Calculated properties

According to PET-OMAD-S (machine-learned potential), La4SeO3 (Pm-3m) has a G_VRH of 57.21 GPa, a VRH Young's modulus of 147.7 GPa, a Γ-point frequency of the computational cell's topmost phonon branch of 290.8 cm⁻¹, a ΔH_mix relative to LaSe (Fm-3m) and LaO (Fm-3m) of 254.4 meV per atom, a ν (Hill average) of 0.291 and an isotropic aggregate VP of 5.277 km/s. At the r2SCAN meta-GGA level, HfSH2 (R3m) shows a G_VRH of 87.09 GPa, a VRH Young's modulus of 213.9 GPa, a stiffness matrix element C11 of 274.4 GPa, a stiffness matrix element C12 of 82.88 GPa, a stiffness matrix element C13 of 47.08 GPa and a stiffness matrix element C33 of 279.3 GPa. According to PET-MAD-S 1.6 (machine-learned potential), CuPt2Sc (I4/mmm) has a G_VRH of 62.20 GPa, a VRH Young's modulus of 163.9 GPa, a stiffness matrix element C11 of 201.6 GPa, a stiffness matrix element C12 of 115.7 GPa, a stiffness matrix element C13 of 128.0 GPa and a stiffness matrix element C33 of 201.8 GPa. At the PET-OMAD-S (machine-learned potential) level, MoNb2TaP4 (P3m1) shows a G_VRH of 106.3 GPa, a VRH Young's modulus of 268.6 GPa, a stiffness matrix element C11 of 258.4 GPa, a stiffness matrix element C12 of 115.1 GPa, a stiffness matrix element C13 of 156.8 GPa and a stiffness matrix element C33 of 383.9 GPa. According to DFT (PBEsol), HgCd2SSe2 (P1) has a G_VRH of 15.61 GPa, a VRH Young's modulus of 42.75 GPa, a Γ-point frequency of the computational cell's topmost phonon branch of 272.9 cm⁻¹, a ΔH_mix relative to Cd3SSe2 (Cc) and Hg3SSe2 (Cc) of 1.611 meV per atom, a ν (Hill average) of 0.369 and an isotropic aggregate VP of 3.467 km/s. According to PET-OMAD-S (machine-learned potential), half-Heusler BiNiSc (F-43m) has a G_VRH of 57.58 GPa, a VRH Young's modulus of 143.2 GPa, a stiffness matrix element C11 of 176.2 GPa, a stiffness matrix element C12 of 51.38 GPa, a stiffness matrix element C44 of 54.57 GPa and a ν (Hill average) of 0.243. At the PET-OMAD-S (machine-learned potential) level, Li2Cs2SeTe (P4mm) shows a G_VRH of 12.14 GPa, a VRH Young's modulus of 29.89 GPa, a stiffness matrix element C11 of 35.97 GPa, a stiffness matrix element C12 of 9.49 GPa, a stiffness matrix element C13 of 12.30 GPa and a stiffness matrix element C33 of 27.14 GPa. At the MACE-MPA-0 (machine-learned potential) level, CuPt2Si (P4/mmm) shows a G_VRH of 25.88 GPa, a VRH Young's modulus of 73.96 GPa, a stiffness matrix element C11 of 195.3 GPa, a stiffness matrix element C12 of 147.1 GPa, a stiffness matrix element C13 of 163.3 GPa and a stiffness matrix element C33 of 250.9 GPa. At the MACE-MPA-0 (machine-learned potential) level, Hf2V2CN2 (Imm2) shows a G_VRH of 106.3 GPa, a VRH Young's modulus of 273.7 GPa, a ν (Hill average) of 0.287, an isotropic aggregate VP of 5.984 km/s, a S-wave velocity of the polycrystalline material of 3.269 km/s and a Debye temperature from elastic constants of 475.4 K. At the r2SCAN meta-GGA level, PdSr2 (Fm-3m) shows a G_VRH of 11.16 GPa, a VRH Young's modulus of 29.73 GPa, a stiffness matrix element C11 of 72.86 GPa, a stiffness matrix element C12 of 7.74 GPa, a stiffness matrix element C44 of 4.37 GPa and a ν (Hill average) of 0.332. According to MACE-MPA-0 (machine-learned potential), LiBa4AgC2O10 (I-42m) has a G_VRH of 24.27 GPa, a VRH Young's modulus of 64.07 GPa, a stiffness matrix element C11 of 116.7 GPa, a stiffness matrix element C12 of 40.52 GPa, a stiffness matrix element C13 of 34.09 GPa and a stiffness matrix element C33 of 89.24 GPa. According to PET-OMat-S (machine-learned potential), AlTiIrNb (F-43m) (remark: not the ground state) has a G_VRH of 62.19 GPa, a VRH Young's modulus of 166.9 GPa, a stiffness matrix element C11 of 238.7 GPa, a stiffness matrix element C12 of 145.4 GPa, a stiffness matrix element C44 of 75.44 GPa and a ν (Hill average) of 0.342.